formula  space group  system  functional  remark  result
Sc₂CuAl₃  Cm, No. 8  -  HSE12s  -  calculated E_gap 0.00 eV
Mg3Pt6CoNi2  C2/m  -  DFT-HSE06  doubtful  mean atomic volume 14.5 Å³ per atom
Sr₂AuAs  Fm3̄m, No. 225  -  DFT-r2SCAN  without LO-TO splitting  highest Γ-point phonon frequency 127 cm-1
HfNbCu₂Si₄  P4mm, No. 99  with the lattice vectors of TiNbCu₂Si₄  r²SCAN+SOC  -  electronic DOS in a window of about ±0.2 eV centered on the Fermi energy 0.177 states/eV per atom
Zn₂BN₂Cl  C2/c, No. 15  -  PBEsol0  -  calculated E_gap 4.55 eV
LaLuCu₂O₂Se₂  P4mm, No. 99  ε_biax = +1% in the (100) plane  DFT-r2SCAN  -  strain energy Es 1.770 meV per atom; average in-plane stress (σxx + σyy)/2 (tensile > 0) 1.651 GPa
NbW₃CN₃  Pmm2, No. 25  -  DFT-HSE06  -  E_f -0.44 eV/atom
ScAlPAs  R3m  -  r²SCAN+D3(BJ)-ATM  -  mean atomic volume 24.2 Å³ per atom